DFT results

According to B2GP-PLYP-D3(BJ)//ωB97X-D3(BJ), the gas-phase dissociative ionization e⁻ + SF6 → SF5 + F⁺ + 2 e⁻ (remark: not checked against measurements) has a thermodynamic threshold (T = 0 K) of 21.61 eV.

At the B2GP-PLYP-D3(BJ)//ωB97X-D3(BJ) level, the gas-phase ion-pair formation e⁻ + AsH2(vinyl) → AsH(vinyl)⁺ + H⁻ + e⁻ (remark: not checked against measurements) shows a thermodynamic threshold (T = 0 K) of 10.42 eV.

According to ωB97M-V//ωB97X-D3(BJ), the gas-phase dissociative ionization e⁻ + InH2I → InHI + H⁺ + 2 e⁻ (remark: not checked against measurements) has a thermodynamic threshold (T = 0 K) of 16.37 eV.

According to r2SCAN-D4//ωB97X-D3(BJ), the EI fragmentation Co(SiCl3)(CO)4 + e⁻ → [SiCl3]⁺ + Co(CO)4 + 2e⁻ (gas phase) (remark: not checked against measurements; the double hybrid and the other functionals disagree) has a thermodynamic threshold (T = 0 K) of 10.57 eV.